Relaxed structures from a DFT study of interstitial H in amorphous In-Ta oxide (In:Ta = 5:1)

They can include metastable forms and reference structures, such as a clean host or a free molecule. Learned potentials proposed many of the starting structures, and made any amorphous part.

A periodic cell (HIn50O100Ta10, charge +1), relaxed in HSE06:
161
Lattice="12.7856 0 0 0 12.7856 0 0 0 12.7856" pbc="T T T"
In 1.276 1.906 0.016
O 12.38 6.571 0.108
O 7.693 8.513 0.121
O 10.943 8.751 0.228
O 7.164 11.986 0.228
In 0.36 8.615 0.311
O 5.431 9.879 0.508
Ta 10.56 6.63 0.621
O 2.787 10.181 0.608
O 9.166 1.903 0.722
In 11.056 2.995 0.864
O 10.288 4.876 0.908
Ta 4.854 5.85 0.935
In 9.285 9.775 0.962
O 1.607 12.468 0.953
O 12.315 1.39 1.053
O 2.928 2.485 1.087
In 12.14 12.14 1.075
O 10.075 11.73 1.385
In 4.838 1.669 1.474
O 4.019 7.59 1.595
O 4.466 12.428 1.581
O 6.712 2.775 1.79
O 1.226 4.952 1.945
O 9.366 7.582 1.881
O 6.492 6.077 1.98
In 6.213 11.277 1.999
O 1.066 7.986 2.183
Ta 2.803 11.574 2.21
In 7.321 7.888 2.303
O 4.225 4.819 2.451
O 7.76 9.908 2.484
O 11.599 6.723 2.593
In 8.577 2.289 2.77
O 10.489 3.072 2.927
In 2.554 3.417 2.945
Ta 0.664 6.28 3.069
O 12.183 11.801 3.143
O 4.272 10.224 3.163
O 1.688 10.409 3.234
O 2.501 0.229 3.409
O 8.277 0.367 3.384
O 4.509 2.378 3.403
In 5.961 4.178 3.393
In 2.811 8.595 3.376
In 10.044 12.011 3.55
O 0.707 2.607 3.708
In 10.227 7.696 3.817
O 2.377 6.646 3.958
O 5.742 12.005 3.968
In 0.381 0.656 4.056
O 8.164 7.212 4.248
O 10.582 9.751 4.161
O 7.614 3.418 4.266
In 11.637 3.38 4.566
O 12.759 5.355 4.615
In 4.135 0.795 4.687
In 12.701 10.321 4.681
O 11.107 0.844 4.75
O 5.666 5.974 4.833
O 2.806 3.952 4.945
O 6.173 8.839 5.126
Ta 4.971 10.448 5.098
In 7.346 0.101 5.262
In 3.667 5.726 5.442
O 0.756 8.575 5.367
O 3.652 8.946 5.373
O 9.114 11.691 5.457
O 0.791 12.122 5.606
Ta 6.898 7.214 5.71
O 10.895 7.371 5.737
O 5.757 1.393 5.823
O 3.629 11.635 5.762
O 10.152 4.061 6.087
O 2.712 1.294 6.222
In 8.134 3.36 6.22
In 9.566 9.821 6.185
O 6.346 11.257 6.21
In 0.065 6.748 6.258
O 12.511 2.693 6.363
In 1.722 3.104 6.422
In 10.478 0.135 6.568
O 7.768 5.457 6.596
O 11.416 10.782 6.639
O 8.645 1.357 6.656
O 2.107 6.402 6.726
O 8.514 8.069 6.72
In 9.778 6.061 6.842
In 2.349 8.561 6.922
Ta 2.097 12.329 7.016
O 4.398 4.853 7.251
O 1.74 10.494 7.508
O 6.07 7.173 7.561
O 11.87 5.601 7.731
In 5.309 1.64 7.756
In 11.367 3.518 7.846
O 6.89 3.122 7.97
O 4.919 9.985 8.138
O 8.588 10.4 8.083
In 6.271 5.12 8.239
O 0.486 8.092 8.22
In 12.494 10.037 8.248
In 6.707 11.142 8.242
O 3.654 12.64 8.284
O 1.021 0.363 8.39
O 1.743 3.701 8.403
O 10.465 0.662 8.569
In 2.839 5.486 8.573
O 6.742 0.399 8.659
O 3.259 7.61 8.791
In 8.733 8.477 8.85
In 8.453 1.647 8.901
O 9.485 3.584 8.876
O 9.615 6.555 8.892
In 5.231 8.23 9.141
O 10.75 8.934 9.233
H 4.51 3.833 9.357
O 12.143 2.417 9.494
In 11.802 6.994 9.465
O 4.575 2.054 9.622
In 2.589 1.164 9.741
In 3.866 10.948 9.658
O 11.999 11.373 9.741
O 4.536 4.7 9.818
Ta 11.925 0.499 9.947
O 7.468 5.557 9.998
In 1.838 8.159 10.241
O 7.096 8.51 10.157
O 1.951 10.266 10.18
In 0.538 3.901 10.269
Ta 9.411 4.972 10.268
O 11.342 5.103 10.344
O 1.426 5.834 10.312
O 6.015 11.287 10.331
In 5.811 0.536 10.765
O 12.645 8.359 10.913
O 4.278 9.097 10.896
O 7.842 1.297 10.978
O 0.795 0.55 11.105
O 2.31 2.785 11.053
In 11.115 9.913 11.108
O 3.533 12.528 11.059
O 10.826 0.473 11.392
In 4.2 3.564 11.59
O 8.912 3.85 11.596
In 7.272 6.894 11.625
O 9.214 10.685 11.715
O 9.435 6.544 11.759
In 6.992 10.183 11.778
In 1.785 11.491 11.83
O 5.43 1.963 12.258
O 5.289 7.193 12.285
O 2.213 7.795 12.298
In 9.004 0.045 12.443
O 0.152 3.705 12.39
O 12.703 10.66 12.527
In 7.39 2.931 12.572
O 5.92 4.63 12.572
In 1.357 5.563 12.571
O 3.341 5.138 12.691
Ta 4.025 8.763 12.773

A periodic cell (HIn50O100Ta10, charge -1), relaxed in r2SCAN:
161
Lattice="12.7856 0 0 0 12.7856 0 0 0 12.7856" pbc="T T T"
In 1.284 1.907 0.013
Ta 4.073 8.771 0.038
O 12.446 6.533 0.15
O 7.663 8.457 0.138
O 7.116 12.032 0.101
O 10.998 8.724 0.221
In 0.422 8.601 0.335
O 5.448 9.888 0.633
O 2.745 10.158 0.617
O 9.214 1.804 0.674
Ta 10.61 6.618 0.659
In 11.046 2.979 0.811
In 9.287 9.708 0.89
In 12.092 12.163 0.931
O 1.624 12.472 0.872
O 10.312 4.876 0.989
Ta 4.837 5.889 1.106
O 12.362 1.402 1.202
O 2.862 2.43 1.173
O 10.06 11.668 1.259
In 4.808 1.707 1.415
O 4.488 12.421 1.571
O 3.997 7.583 1.714
O 6.772 2.726 1.818
O 1.247 4.913 1.94
O 9.381 7.596 1.893
O 6.538 6.141 1.952
In 6.397 11.497 2.055
O 1.104 7.948 2.214
Ta 2.826 11.538 2.161
In 7.302 7.966 2.313
O 4.229 4.767 2.499
O 7.829 9.968 2.48
O 11.613 6.718 2.649
In 8.621 1.983 2.702
O 10.4 3.045 2.9
In 2.533 3.373 2.978
O 12.126 11.7 3.01
Ta 0.683 6.244 3.084
O 8.115 12.766 3.062
O 1.696 10.372 3.205
O 2.359 0.203 3.312
O 4.266 10.268 3.251
O 4.48 2.248 3.415
In 6.077 3.979 3.545
In 2.825 8.57 3.486
In 9.97 11.795 3.47
O 0.67 2.605 3.834
In 10.199 7.695 3.848
In 0.242 0.622 3.87
O 2.38 6.571 3.997
O 5.643 12.142 4.01
O 10.563 9.751 4.19
O 8.109 7.347 4.277
O 7.578 2.316 4.49
In 11.55 3.357 4.547
O 10.968 0.794 4.607
O 0.009 5.273 4.639
In 12.719 10.272 4.598
In 3.902 0.706 4.68
O 5.428 6.56 4.944
O 2.813 3.832 4.983
In 7.337 0.26 5.167
Ta 4.945 10.557 5.171
O 0.83 8.517 5.29
H 5.554 2.376 5.382
In 3.721 5.573 5.438
O 3.712 8.977 5.427
O 6.348 9.17 5.367
O 9.033 11.748 5.43
O 0.663 12.091 5.477
O 10.954 7.33 5.722
Ta 6.86 7.388 5.777
O 3.512 11.66 5.823
O 5.443 1.575 5.926
O 10.112 4.126 6.042
In 8.135 3.417 6.141
O 2.466 1.246 6.179
In 0.123 6.7 6.261
In 9.47 9.91 6.255
O 6.217 11.624 6.269
O 12.336 2.563 6.382
In 1.543 3.087 6.373
In 10.492 0.173 6.538
O 7.724 5.532 6.513
O 11.335 10.827 6.657
O 8.683 1.379 6.778
O 2.21 6.289 6.764
O 8.598 8.097 6.814
In 9.75 6.121 6.862
In 2.382 8.54 6.939
Ta 1.832 12.347 7.019
O 4.517 4.439 7.246
O 1.644 10.465 7.444
O 11.899 5.548 7.722
O 6.109 7.223 7.65
In 5.189 2.271 7.846
In 11.304 3.507 7.867
O 7.029 3.254 7.986
O 0.444 8.049 8.128
O 4.917 10.015 8.136
O 8.493 10.447 8.147
O 0.529 0.211 8.226
In 12.444 10.019 8.219
In 6.653 11.328 8.24
In 6.299 5.212 8.342
O 1.785 3.599 8.401
O 3.264 12.735 8.398
O 10.418 0.585 8.635
In 2.966 5.394 8.608
O 6.471 0.62 8.672
O 3.225 7.682 8.754
In 8.384 1.661 8.887
O 9.51 3.587 8.934
O 9.645 6.556 8.93
In 8.689 8.502 8.941
In 5.192 8.224 9.229
O 10.734 8.94 9.218
In 11.807 6.991 9.426
O 12.13 2.404 9.513
In 3.862 11.021 9.623
O 4.582 2.271 9.773
O 4.705 5.403 9.816
O 12.03 11.3 9.789
Ta 11.932 0.453 9.856
In 2.658 1.316 9.873
O 7.58 5.47 10.066
O 1.97 10.263 10.149
In 0.535 3.907 10.265
Ta 9.475 4.957 10.341
O 1.501 5.814 10.313
In 1.87 8.131 10.265
O 7.058 8.405 10.256
O 6.044 11.31 10.311
O 11.419 5.117 10.36
In 5.822 0.569 10.836
O 12.674 8.313 10.89
O 0.903 0.594 11
O 7.892 1.303 10.951
O 4.291 9.196 10.958
O 2.353 2.965 11.122
In 11.144 9.877 11.111
O 3.641 12.576 11.111
In 4.432 3.869 11.271
O 10.989 0.343 11.488
O 9.176 10.595 11.636
O 9.111 3.78 11.691
O 9.473 6.52 11.817
In 7.191 6.707 11.759
In 6.93 10.125 11.775
In 1.812 11.498 11.789
O 5.469 2.123 12.244
O 2.253 7.751 12.326
In 9.031 12.765 12.325
O 0.1 3.667 12.402
O 5.212 7.232 12.356
O 6.134 4.806 12.509
O 12.747 10.62 12.49
In 7.45 2.981 12.6
In 1.455 5.515 12.573
O 3.467 5.084 12.704

A periodic cell (HIn50O100Ta10, charge -1), relaxed in HSE06:
161
Lattice="12.7856 0 0 0 12.7856 0 0 0 12.7856" pbc="T T T"
Ta 4.09 8.771 0.017
O 12.461 6.561 0.145
O 7.691 8.47 0.119
O 7.165 12.007 0.135
O 11.001 8.725 0.223
In 0.433 8.602 0.316
O 5.464 9.879 0.615
O 2.789 10.174 0.604
O 9.187 1.818 0.683
Ta 10.631 6.631 0.664
In 11.019 2.968 0.846
In 9.302 9.732 0.887
O 1.636 12.459 0.888
O 12.323 1.398 1.028
O 10.389 4.882 0.999
In 12.145 12.148 0.99
Ta 4.846 5.87 1.079
O 2.838 2.416 1.166
O 10.109 11.67 1.282
In 4.781 1.713 1.421
O 4.505 12.424 1.588
O 4.005 7.582 1.683
O 6.745 2.704 1.825
O 1.257 4.943 1.947
O 6.517 6.178 1.941
O 9.394 7.59 1.897
In 6.415 11.49 2.061
O 1.123 7.956 2.19
Ta 2.848 11.53 2.156
In 7.327 7.968 2.284
O 4.226 4.744 2.447
O 7.835 9.958 2.456
O 11.629 6.764 2.643
In 8.582 1.972 2.708
O 10.38 2.997 2.927
In 2.504 3.361 2.968
O 12.169 11.731 3.039
Ta 0.698 6.275 3.077
O 8.15 12.749 3.066
O 1.733 10.326 3.173
O 2.361 0.15 3.336
O 4.294 10.26 3.256
O 4.421 2.231 3.417
In 2.894 8.55 3.439
In 10.012 11.811 3.497
In 6.046 3.98 3.573
O 0.616 2.565 3.708
In 10.196 7.707 3.848
In 0.283 0.598 4.024
O 2.391 6.591 3.997
O 5.654 12.128 4.015
O 10.606 9.753 4.192
O 8.092 7.385 4.27
O 7.579 2.25 4.515
In 11.58 3.39 4.523
In 12.764 10.216 4.513
O 12.784 5.292 4.608
In 3.893 0.689 4.688
O 11.002 0.733 4.681
O 2.747 3.851 4.972
O 5.401 6.577 5.001
In 7.335 0.233 5.163
Ta 4.945 10.553 5.177
O 0.788 8.483 5.302
H 5.509 2.392 5.396
In 3.702 5.56 5.445
O 3.683 9 5.421
O 6.324 9.165 5.408
O 9.013 11.723 5.419
O 0.67 11.96 5.497
O 10.927 7.266 5.699
Ta 6.864 7.38 5.779
O 3.528 11.66 5.841
O 5.377 1.602 5.947
O 10.096 4.099 6.048
O 2.364 1.199 6.112
In 8.126 3.4 6.122
O 12.385 2.656 6.346
In 0.095 6.674 6.263
In 9.44 9.911 6.268
O 6.213 11.629 6.276
In 1.593 3.082 6.439
O 7.724 5.538 6.488
In 10.439 0.127 6.573
O 11.25 10.836 6.737
O 8.664 1.365 6.806
O 2.196 6.288 6.77
O 8.603 8.098 6.81
In 9.738 6.097 6.867
In 2.346 8.525 6.914
Ta 1.828 12.303 7.037
O 4.514 4.449 7.242
O 1.633 10.434 7.483
O 11.883 5.536 7.727
O 6.138 7.226 7.677
In 5.228 2.304 7.862
In 11.297 3.494 7.853
O 7.049 3.287 7.981
O 0.404 8.046 8.12
O 8.455 10.433 8.149
O 0.506 0.184 8.187
In 12.409 10.011 8.218
O 4.927 10.057 8.162
In 6.651 11.356 8.247
In 6.298 5.226 8.349
O 1.827 3.615 8.421
O 3.23 12.735 8.404
O 10.425 0.617 8.627
In 2.971 5.418 8.615
O 6.486 0.642 8.676
O 3.226 7.702 8.743
In 8.399 1.676 8.904
O 9.637 6.549 8.925
In 8.682 8.496 8.934
O 9.53 3.582 8.966
In 5.199 8.264 9.204
O 10.711 8.932 9.255
In 11.794 6.996 9.428
O 12.172 2.409 9.475
In 3.872 11.029 9.652
Ta 11.934 0.455 9.843
O 4.59 2.26 9.768
O 4.702 5.354 9.805
O 12.031 11.301 9.792
In 2.674 1.303 9.889
O 7.582 5.499 10.071
O 7.062 8.428 10.247
O 2.002 10.27 10.187
In 0.538 3.92 10.254
O 1.501 5.819 10.298
In 1.868 8.147 10.251
O 6.061 11.344 10.328
Ta 9.472 4.967 10.356
O 11.408 5.133 10.365
In 5.829 0.596 10.819
O 12.679 8.326 10.875
O 4.326 9.196 10.945
O 0.903 0.589 10.986
O 7.883 1.307 10.959
O 2.362 2.95 11.104
In 11.153 9.888 11.119
O 3.645 12.581 11.11
In 4.415 3.859 11.272
O 10.929 0.378 11.404
O 9.057 3.809 11.7
In 7.197 6.738 11.746
O 9.204 10.614 11.658
O 9.48 6.511 11.838
In 6.948 10.142 11.776
In 1.811 11.509 11.801
O 5.457 2.12 12.25
O 5.224 7.227 12.341
O 2.264 7.785 12.299
In 9.046 12.777 12.342
O 0.14 3.717 12.378
O 6.114 4.799 12.52
O 12.754 10.623 12.508
In 7.426 2.978 12.615
In 1.448 5.52 12.564
O 3.452 5.104 12.671
In 1.273 1.942 12.766

A periodic cell (HIn50O100Ta10, charge -1), relaxed in r2SCAN:
161
Lattice="12.7856 0 0 0 12.7856 0 0 0 12.7856" pbc="T T T"
O 7.636 8.473 0.037
O 12.414 6.53 0.084
O 10.944 8.7 0.122
O 7.069 11.866 0.119
Ta 4.074 8.734 0.234
In 0.324 8.588 0.339
Ta 10.553 6.6 0.589
O 9.115 1.798 0.691
O 2.919 10.262 0.679
In 11.002 2.959 0.829
In 9.262 9.673 0.764
O 10.256 4.851 0.905
O 12.259 1.358 0.988
Ta 4.858 5.808 0.952
O 1.564 12.487 0.991
O 2.844 2.39 1.149
In 12.114 12.112 1.135
O 10.046 11.645 1.186
O 5.529 9.488 1.256
In 4.802 1.74 1.379
O 3.901 7.356 1.611
O 4.472 12.466 1.645
O 6.707 2.797 1.758
O 9.296 7.543 1.797
O 1.278 4.98 1.925
O 6.496 6.101 1.933
In 6.319 11.407 2.029
O 1.03 8.061 2.239
In 7.172 8.053 2.186
Ta 2.772 11.629 2.284
O 4.231 4.71 2.404
O 11.599 6.773 2.497
O 8.002 10.097 2.467
In 8.568 2.179 2.749
O 10.435 3.054 2.894
In 2.501 3.37 2.932
Ta 0.629 6.298 3.037
O 8.095 0.218 3.249
O 1.375 10.592 3.155
O 11.836 11.917 3.235
In 9.619 11.491 3.306
O 4.518 2.347 3.387
In 5.94 4.1 3.435
O 3.939 10.292 3.361
O 2.453 0.298 3.479
O 0.59 2.652 3.546
In 10.098 7.464 3.836
In 2.41 8.788 3.755
O 2.309 6.708 3.991
O 10.5 9.594 4.042
O 5.705 11.902 3.993
In 0.243 0.728 4.054
O 7.902 7.442 4.124
O 7.615 3.299 4.264
In 11.586 3.367 4.591
O 12.674 5.507 4.613
H 9.88 5.841 4.616
In 12.514 10.408 4.639
In 4.12 0.804 4.704
O 5.611 5.886 4.796
O 11.145 1.196 4.916
O 2.732 4 4.873
O 6.033 8.857 5.191
Ta 4.905 10.446 5.181
In 7.323 0.075 5.264
O 0.806 8.744 5.318
In 3.623 5.75 5.429
O 9.083 11.599 5.373
O 3.582 8.976 5.549
O 0.781 12.249 5.632
Ta 6.813 7.186 5.689
O 5.775 1.414 5.775
O 3.586 11.694 5.858
O 10.916 7.806 6.028
In 8.144 3.354 6.223
O 10.165 3.971 6.165
In 0.093 6.9 6.244
In 9.598 9.681 6.151
O 6.289 11.288 6.262
O 2.908 1.391 6.423
O 12.703 2.899 6.359
In 10.441 0.118 6.471
In 1.91 3.219 6.549
O 7.739 5.463 6.516
O 11.392 10.844 6.537
O 8.602 1.286 6.617
In 9.819 6.088 6.676
O 8.36 8.008 6.698
O 2.16 6.474 6.79
Ta 2.06 12.386 7.062
O 4.251 4.556 7.173
In 2.408 8.632 7.156
O 5.835 7.073 7.484
O 11.899 5.651 7.629
O 1.681 10.572 7.587
In 5.197 1.752 7.687
In 11.457 3.55 7.844
O 6.887 3.111 7.938
O 8.604 10.34 8.036
In 6.143 5.053 8.222
O 0.499 8.129 8.19
O 4.955 9.877 8.25
In 12.415 10.035 8.154
In 6.729 11.136 8.25
O 0.959 0.439 8.405
O 3.598 12.617 8.415
O 10.474 0.598 8.524
O 1.735 3.783 8.519
O 6.649 0.444 8.59
In 2.925 5.51 8.639
In 8.433 1.601 8.844
O 9.514 3.498 8.84
O 9.653 6.512 8.801
In 8.725 8.403 8.828
O 3.229 7.708 8.929
O 10.747 8.944 9.165
In 5.235 8.062 9.264
In 11.773 6.994 9.381
O 12.137 2.415 9.521
O 4.582 2.157 9.617
O 12.075 11.344 9.707
In 2.598 1.183 9.814
O 4.702 5.378 9.799
In 3.963 10.94 9.758
Ta 11.938 0.496 9.882
O 7.558 5.424 9.903
Ta 9.429 4.899 10.2
O 11.394 5.082 10.238
O 7.111 8.326 10.153
In 0.537 3.929 10.309
O 2.091 10.207 10.31
O 6.116 11.356 10.284
O 1.47 5.879 10.388
In 1.79 8.123 10.351
In 5.794 0.599 10.734
O 7.853 1.273 10.929
O 12.607 8.341 10.891
O 0.834 0.528 11.098
O 2.353 2.848 11.061
In 4.381 3.76 11.144
In 11.139 9.937 11.051
O 4.641 9.348 11.235
O 3.618 12.571 11.155
O 10.829 0.413 11.332
O 9.085 3.754 11.583
O 9.164 10.617 11.55
O 9.428 6.487 11.712
In 7.211 6.637 11.662
In 6.847 10.041 11.686
In 1.833 11.496 11.896
O 5.446 2.112 12.182
O 5.248 7.208 12.321
In 8.967 12.747 12.322
O 0.138 3.706 12.411
O 6.167 4.776 12.387
O 2.264 7.85 12.392
In 7.444 2.967 12.542
O 3.458 4.998 12.599
In 1.455 5.525 12.601
O 12.725 10.639 12.551
In 1.253 1.903 12.778

A periodic cell (HIn50O100Ta10, charge -1), relaxed in HSE06:
161
Lattice="12.7856 0 0 0 12.7856 0 0 0 12.7856" pbc="T T T"
O 7.644 8.479 0.017
O 12.443 6.546 0.095
O 10.943 8.685 0.121
O 7.09 11.826 0.128
Ta 4.081 8.717 0.235
In 0.328 8.587 0.335
Ta 10.575 6.595 0.592
O 9.101 1.801 0.704
In 9.269 9.675 0.744
O 2.96 10.269 0.692
O 12.258 1.349 0.933
In 10.987 2.92 0.892
O 10.354 4.834 0.882
Ta 4.869 5.785 0.918
O 1.565 12.469 0.993
O 2.821 2.373 1.158
O 10.068 11.643 1.187
In 12.135 12.106 1.167
O 5.531 9.429 1.304
In 4.78 1.742 1.394
O 3.895 7.317 1.564
O 4.479 12.471 1.674
O 6.689 2.787 1.758
O 9.292 7.506 1.785
O 1.282 4.997 1.934
O 6.477 6.102 1.931
In 6.294 11.345 2.005
In 7.18 8.038 2.159
O 1.029 8.082 2.237
Ta 2.774 11.619 2.293
O 4.24 4.68 2.365
O 8.024 10.088 2.434
O 11.598 6.798 2.49
In 8.53 2.185 2.759
O 10.403 3.033 2.931
In 2.479 3.375 2.927
Ta 0.631 6.325 3.026
O 1.356 10.605 3.146
O 8.135 0.238 3.29
In 9.603 11.477 3.298
O 11.825 11.941 3.256
O 4.499 2.345 3.399
In 5.917 4.11 3.433
O 3.912 10.3 3.38
O 2.449 0.287 3.481
O 0.574 2.631 3.542
In 10.085 7.468 3.823
In 2.377 8.819 3.788
O 2.307 6.741 3.983
O 10.491 9.596 4.041
O 5.769 11.81 3.979
In 0.265 0.718 4.1
O 7.875 7.472 4.116
O 7.572 3.3 4.27
In 11.586 3.35 4.606
O 12.676 5.551 4.596
H 9.868 5.851 4.596
In 12.492 10.418 4.643
In 4.073 0.829 4.725
O 5.589 5.901 4.8
O 2.713 4.015 4.862
O 11.207 1.204 4.993
Ta 4.909 10.454 5.191
In 7.318 0.058 5.26
O 0.776 8.761 5.314
O 6.005 8.851 5.253
In 3.597 5.767 5.419
O 9.081 11.588 5.373
O 3.554 9.019 5.568
O 0.79 12.212 5.642
Ta 6.811 7.18 5.683
O 5.747 1.363 5.784
O 3.598 11.721 5.85
O 10.902 7.805 6.016
In 9.594 9.675 6.143
In 8.151 3.364 6.211
O 10.158 3.989 6.167
In 0.079 6.915 6.236
O 6.27 11.306 6.285
O 2.843 1.39 6.408
O 12.711 2.996 6.365
In 10.413 0.109 6.473
O 7.742 5.473 6.486
O 11.377 10.836 6.542
O 8.592 1.294 6.606
In 1.92 3.242 6.555
In 9.81 6.103 6.671
O 8.362 8.009 6.686
O 2.147 6.511 6.783
Ta 2.066 12.375 7.069
O 4.225 4.612 7.155
In 2.39 8.638 7.167
O 5.864 7.06 7.506
O 11.88 5.684 7.622
O 1.671 10.57 7.601
In 5.271 1.708 7.708
O 6.887 3.127 7.911
In 11.456 3.59 7.85
O 8.596 10.323 8.027
In 6.124 5.048 8.217
O 0.485 8.145 8.191
In 12.4 10.042 8.155
O 4.975 9.898 8.28
In 6.745 11.14 8.256
O 0.976 0.432 8.408
O 3.601 12.595 8.412
O 10.473 0.596 8.516
O 1.718 3.845 8.5
O 6.716 0.441 8.603
In 2.926 5.535 8.633
O 9.646 6.513 8.799
In 8.726 8.397 8.812
In 8.473 1.604 8.856
O 9.521 3.497 8.855
O 3.242 7.72 8.938
In 5.253 8.084 9.235
O 10.739 8.942 9.177
In 11.763 7.003 9.375
O 12.152 2.416 9.497
O 4.608 2.108 9.609
O 12.066 11.349 9.706
In 2.613 1.136 9.815
O 4.687 5.306 9.785
In 3.979 10.935 9.785
Ta 11.941 0.503 9.877
O 7.559 5.442 9.895
O 7.118 8.334 10.136
Ta 9.421 4.91 10.208
O 11.389 5.087 10.219
In 0.551 3.932 10.291
O 2.122 10.196 10.339
O 6.128 11.375 10.286
O 1.48 5.886 10.396
In 1.788 8.12 10.352
In 5.815 0.602 10.746
O 7.857 1.268 10.947
O 12.609 8.342 10.883
O 2.367 2.81 11.019
O 0.831 0.512 11.095
In 4.362 3.727 11.132
In 11.152 9.935 11.052
O 3.617 12.555 11.159
O 10.81 0.437 11.296
O 4.688 9.365 11.266
O 9.034 3.772 11.574
In 7.215 6.642 11.649
O 9.193 10.625 11.556
O 9.432 6.471 11.727
In 6.863 10.04 11.662
In 1.834 11.484 11.91
O 5.435 2.106 12.191
O 5.255 7.197 12.303
In 8.979 12.746 12.333
O 0.195 3.716 12.38
O 6.173 4.775 12.382
O 2.274 7.888 12.382
In 7.428 2.962 12.549
O 3.455 4.98 12.579
In 1.456 5.507 12.598
O 12.727 10.632 12.57
In 1.256 1.905 12.75

A periodic cell (HIn50O100Ta10, charge -1), relaxed in r2SCAN:
161
Lattice="12.7856 0 0 0 12.7856 0 0 0 12.7856" pbc="T T T"
In 1.307 1.922 0.013
O 7.1 12.007 0.046
O 12.45 6.513 0.111
O 7.667 8.409 0.112
O 10.984 8.648 0.128
Ta 4.039 8.799 0.118
In 0.374 8.609 0.306
Ta 10.602 6.524 0.587
O 2.844 10.267 0.595
O 9.055 1.764 0.704
In 10.943 2.864 0.731
O 12.256 1.326 0.848
In 9.312 9.626 0.765
O 5.513 9.814 0.772
O 1.626 12.583 0.915
O 10.33 4.785 1.003
Ta 4.837 5.913 1.004
O 2.862 2.451 1.231
O 10.105 11.595 1.19
In 12.209 12.109 1.293
In 4.805 1.786 1.514
O 3.979 7.533 1.638
O 4.505 12.499 1.657
O 6.699 2.882 1.803
O 9.367 7.499 1.816
O 1.296 4.978 1.89
In 6.36 11.448 1.94
O 6.514 6.077 2.014
O 1.008 8.036 2.206
In 7.328 7.939 2.27
Ta 2.793 11.669 2.266
O 7.987 10.019 2.421
O 4.209 4.852 2.502
O 11.59 6.685 2.562
In 8.482 2.169 2.748
O 10.438 2.78 2.865
O 1.249 10.629 2.945
In 2.494 3.435 2.991
Ta 0.667 6.28 3.016
O 8.035 0.183 3.183
O 3.854 10.31 3.309
In 9.597 11.514 3.259
In 5.99 4.218 3.439
O 11.736 12.095 3.371
O 2.523 0.296 3.472
O 4.513 2.458 3.508
O 0.578 2.598 3.532
In 2.379 8.817 3.676
In 10.169 7.551 3.795
O 2.335 6.701 3.947
O 5.884 11.565 3.943
O 10.454 9.635 4.062
O 8.101 7.278 4.217
In 0.445 0.69 4.287
O 7.656 3.376 4.269
In 11.612 3.394 4.406
O 12.723 5.358 4.55
In 12.451 10.316 4.551
O 5.654 5.952 4.838
In 3.887 1.19 5.039
O 2.598 3.99 4.978
O 0.734 8.603 5.177
O 6.08 8.811 5.187
Ta 4.886 10.501 5.203
In 7.303 12.783 5.229
O 9.114 11.667 5.334
In 3.601 5.741 5.37
O 11.632 1.477 5.538
O 3.564 8.994 5.486
O 0.751 11.782 5.497
O 10.883 7.386 5.724
O 5.825 1.264 5.777
Ta 6.845 7.213 5.751
O 3.636 11.809 5.849
O 1.91 1.174 5.928
O 10.242 4.07 5.956
In 8.225 3.337 6.214
In 0.072 6.745 6.211
In 9.465 9.776 6.189
O 6.325 11.21 6.305
In 10.481 0.096 6.521
O 8.662 1.293 6.567
In 1.532 3.155 6.583
O 7.798 5.431 6.591
O 11.292 10.754 6.594
O 8.498 8.014 6.745
O 2.102 6.38 6.763
O 3.78 2.536 6.881
H 4.103 3.511 6.889
In 9.814 6.023 6.878
In 2.327 8.533 7.045
Ta 1.843 12.284 7.035
O 4.434 4.919 7.162
In 11.642 3.39 7.543
O 6.07 7.172 7.585
O 1.678 10.446 7.575
O 11.873 5.599 7.69
In 5.435 1.683 7.795
O 7.005 3.111 7.97
O 0.478 0.14 8.148
O 0.397 8.091 8.077
O 8.583 10.344 8.102
O 4.875 9.935 8.216
In 12.405 10.043 8.209
O 3.292 -0.001 8.338
In 6.273 5.089 8.303
In 6.702 11.09 8.312
O 10.389 0.545 8.575
O 6.77 0.353 8.664
O 9.656 3.538 8.73
O 1.937 3.58 8.658
In 2.968 5.458 8.651
O 3.209 7.663 8.82
In 8.508 1.604 8.877
O 9.668 6.524 8.931
In 8.729 8.415 8.909
O 10.75 8.917 9.227
In 5.194 8.118 9.261
O 12.155 2.395 9.429
In 11.844 6.988 9.428
In 3.854 10.999 9.678
Ta 11.946 0.484 9.834
In 2.759 1.399 9.828
O 4.802 2.112 9.775
O 4.754 5.353 9.831
O 12.034 11.306 9.794
O 7.634 5.333 9.988
Ta 9.538 4.812 10.196
O 7.085 8.34 10.212
O 1.984 10.271 10.245
In 0.532 3.899 10.267
O 1.476 5.874 10.321
In 1.892 8.159 10.336
O 6.024 11.255 10.347
O 11.444 5.122 10.352
In 5.856 0.508 10.94
O 0.914 0.61 10.92
O 7.88 1.309 10.941
O 12.693 8.359 10.884
O 4.345 9.161 11.021
In 11.157 9.919 11.099
O 3.639 12.576 11.097
O 2.473 2.918 11.203
In 4.502 3.772 11.238
O 10.839 0.448 11.308
O 9.238 3.653 11.597
O 9.148 10.573 11.58
In 7.24 6.616 11.675
O 9.443 6.413 11.789
In 6.888 10.034 11.768
In 1.778 11.564 11.838
O 5.491 2.089 12.323
In 9.038 12.748 12.299
O 0.171 3.7 12.359
O 6.206 4.794 12.443
O 5.304 7.249 12.366
O 2.257 7.776 12.379
In 7.476 2.974 12.544
In 1.478 5.502 12.538
O 12.717 10.67 12.605
O 3.511 5.066 12.659
